Calculated properties

According to PBEsol, Li-Sc co-doped wurtzite ZnO with 4.17% Li and 4.17% Sc on the cation sites (cell and ions relaxed to zero stress, one Zn44Li2Sc2O48 SQS cell, single ferroelectric domain) (remark: not checked against measurements) has an elastic constant C11 of 192 GPa, an elastic constant C12 of 117 GPa, an elastic constant C13 of 104 GPa, an elastic constant C33 of 196 GPa and an elastic constant C44 of 35 GPa.

At the r2SCAN+rVV10 level, a freestanding HfO2 membrane with (010) faces and 6 cation layers, derived from the monoclinic P21/c polymorph (1 NH3 adsorbed on each surface per 26 Å² cell) (remark: not checked against measurements) shows a surface stress along the cell's 5.09 Å edge (positive if tensile) of -0.12 N/m, a surface stress perpendicular to the cell's 5.09 Å edge (positive if tensile) of 1.77 N/m and a magnitude of the shear surface stress along the cell's 5.09 Å edge of 1.32 N/m.

At the harmonic transition-state theory on r2SCAN+rVV10//rev-vdW-DF2 level, the reaction CH3C(O)CHCCH2* → CH3CCHCCH2* + O* on Si-terminated PtSi(011) (axes b < a < c) (remark: the same calculation in rev-vdW-DF2 missed its lab check on barriers) shows a log10 of the forward rate constant in s⁻¹ (200 °C) of -1.9, a log10 of the forward rate constant in s⁻¹ (300 °C) of 0.7, a log10 of the forward rate constant in s⁻¹ (400 °C) of 2.5 and a log10 of the reaction probability per collision from the gas (300 °C) of 0.0.

According to BEEF-vdW on rescaled rev-vdW-DF2 geometries, substitutional F at a lattice site 4.0 Å below the stepped Mo(321) surface (F shifts off the site during geometry optimization) (remark: the same calculation in rev-vdW-DF2 missed its lab check on pure metals) has a substitution energy (F taken from gaseous HF minus ½ H2, Mo returned to solid Mo) of 3.82 eV.

According to LAK on r2SCAN geometries, an In atom (bonded to 6 O at 2.11 to 2.30 Å) in amorphous InGaZnO4 of low density (4.75 g/cm³) (defect-free, quenched sample 2) (remark: such values missed their lab check, which had only other elements; a learned potential made the glass) has a quadrupole coupling C_Q of ¹¹⁵In of 211 MHz.

At the PBEsol on r2SCAN+rVV10 geometries level, rutile TiO2 codoped with 1 Al_Ti and 1 F_O per 8 f.u. (most energetically favorable configuration examined, (001) film with +2% biaxial misfit strain, symmetry Cm, ideal rutile parent-cell axes a ≤ b) (remark: not checked against measurements) shows a mean Born effective charge of Al along a of 3.56 e, a mean Born effective charge of Al along b of 3.56 e, a mean Born effective charge of Al along c of 3.89 e, a mean Born effective charge of Ti along a of 5.50 e, a mean Born effective charge of Ti along b of 5.50 e and a mean Born effective charge of Ti along c of 6.89 e.

According to optB88-vdW//rev-vdW-DF2, the reaction SiH4* → SiH3* + H* on Ni/Si-terminated NiSi(111) precovered with 1.9 (Cp) per nm² (surface cell area 1.54 nm²) (remark: the same calculation in rev-vdW-DF2 missed its lab check on clean surfaces' barriers; the surface itself rearranges) has an activation barrier from the adsorbed reactant of 0.17 eV, a reverse activation barrier from the separately adsorbed products of 1.42 eV and an energy of the transition state relative to the gas-phase reactant of -0.22 eV.

According to RPBE, Ag (Fm-3m) (shear plane (111), shear direction [11-2], remaining stresses zero) (remark: so low a stress is rough, and there may be a later peak) has a true shear stress (at 15.8% shear strain) of 1.01 GPa, a true shear stress (at 17.5% shear strain) of 0.98 GPa and a true shear stress (at 21% shear strain) of 0.84 GPa.

According to ωB97M-V//ωB97X-D3(BJ), the gas-phase dissociation Ni(OAc)2⁺ → Ni(OAc) + OAc⁺ (rearranged) (remark: not checked against measurements) has a dissociation energy at 0 K of 2.76 eV.

At the transition-state theory on r2SCAN+rVV10 level, the reaction Hf(NMe2)4 → C8H23HfN4* + H* (by C-H scission; Hf(NMe2)4 = tetrakis(dimethylamido)hafnium) at a full inhibitor layer of aniline (bound by aniline → C6H6N* + ½ H2; 1.9 per nm²), less one molecule per cell, on bare Ru(0001) surface (in-plane cell area 1.57 nm², pressure of the gas 10 Pa) (remark: not checked against measurements; with estimated vibrations) shows a Arrhenius activation energy of the reaction from the adsorbed state (250 °C) of 0.47 eV, a log10 of the prefactor of the reaction from the adsorbed state in s⁻¹ (250 °C) of 13.1, a log10 of the rate constant of the reaction from the adsorbed state in s⁻¹ (250 °C) of 8.6, a log10 of the reverse rate constant in s⁻¹ (250 °C) of 2.6 and a log10 of the reaction probability per collision (250 °C) of 0.0.

At the DD-PBE0 on r2SCAN+rVV10 geometries level, rutile TiO2 with 2 Al for Ti and 1 O vacancy in 16 formula units (one quasi-random cell, stress-free, space group Cm) (remark: not checked against measurements) shows a calculated band gap of 3.29 eV.

At the r2SCAN molecular dynamics level, a knocked-on silicon atom in SiC (P63mc) (4H polytype, PKA on one of the inequivalent sites with 4 C nearest neighbors, 192-atom supercell at 0 K, recoil along [-0.2 -0.8 1 0.35], 54° from the direction to a bonded neighbor, impact parameter 0.7 Å with the Si atom 4.3 Å ahead) shows a farthest excursion of the struck atom (after a recoil of 35.7 eV) of 2.93 Å, a farthest excursion of the struck atom (after a recoil of 42.8 eV) of 3.08 Å, a farthest excursion of the struck atom (after a recoil of 51.4 eV) of 3.22 Å, a farthest excursion of the struck atom (after a recoil of 61.6 eV) of 3.35 Å, a farthest excursion of the struck atom (after a recoil of 67.5 eV) of 4.66 Å and a farthest excursion of the struck atom (after a recoil of 74 eV) of 4.69 Å.

According to r2SCAN+rVV10, an isolated slab with 2 metal-atom layers built from bulk ferroelectric Pca21 ZrO2 in the (111) orientation (c-axis polarization, per 46 Å² cell: 1 extra F⁻ on the positive side, 1 F in place of O on the negative side) (remark: not checked against measurements) has a mean bond length in cation layer 1 (counted from the polarization's positive face) of 2.118 Å and a mean bond length in cation layer 2 (counted from the polarization's positive face) of 2.116 Å.

At the r2SCAN+rVV10 level, substitutional P on the S site in freestanding 1T-SnS2 monolayer (remark: not checked against measurements) shows a formation energy when neutral (from black P and α-S) of 2.39 eV.

According to dielectric-dependent range-separated hybrid r2SCAN, substitutional defect Rh_Mo in an unsupported 2H-MoS2 sheet one monolayer thick (remark: such values missed their lab check) has a transition level above valence band (0/-1) of 1.92 eV, a transition level below conduction band (0/-1) of 0.83 eV and a transition level relative to the vacuum level (0/-1) of -4.74 eV.

At the r2SCAN+rVV10 level, a C atom (in C2H5Al; bonded to 2 H, C and Al) of the adsorbed product of the step O-H* + O-AlEt2* → (O)2AlEt* + C2H6 (earlier: AlEt3 monomer binds at O-H and loses Et as C2H6) on amorphous SiO2 with 4.1 OH groups/nm² (0.69 nm⁻² coverage) (remark: one small patch, and a learned potential made the glass; the surface is metastable, as it has a lower form; the product may have lower forms) shows a bond length C-H of 1.10 Å, a bond length C-C of 1.54 Å, a bond length C-Al of 1.93 Å and a height above the adsorbate-free surface's top heavy atom of 2.1 Å.